With LAK on r2SCAN geometries, we obtain for an In atom (bonded to 5 O; 3.69 Å from the defect) at interstitial H (charge -1; as H on metal; nearest metals Ga at 1.6 Å, Ga at 1.8 Å, Ga at 2.6 Å, Zn at 2.7 Å and Zn at 3.4 Å) in low-density non-crystalline InGaZnO4 (mass density 5.24 g/cm³) (remark: such values missed their lab check, which had only other elements; a learned potential made the glass; usually not the lowest form at this charge) a QCC C_Q for In-115 of -251 MHz.